Compound; System; Functional; Remark; Forward activation barrier from the adsorbed reactant [eV]
elementary step CHC(C)O* → CCO* + CH* on Rh(211) at an O precoverage of 16.9 nm⁻²; 1.07 nm² of surface per periodic cell; rev-vdW-DF2; "this method missed its lab check on clean surfaces' barriers; the surface itself rearranges; the layer rearranges into a higher form than its reference, and a lower one may exist; an adsorbed state may be short-lived; the layer has a lower arrangement that the search missed; may include a further rebuilding of the surface; the layer is metastable"; 0.89
reaction cyclo[CH(SiH2)CHCHCHCH]* → cyclo[CH(SiH)CHCHCHCH]* + H* on Si-terminated C49-TiSi2(021) (axes a < c < b); -; rev-vdW-DF2; "this method missed its lab check; the saddle has no imaginary mode on a rigid slab; the surface itself rearranges; the barrier may be too low, as DFT didn't follow the whole path"; 0.39